Formula; Space group; Case; Functional; Mean density of states in a window of roughly ±0.4 eV centred on EF [states/eV per atom]
YScAgIn; F-43m; neutral Sc vacancy, 32-atom cell; r2SCAN; 0.692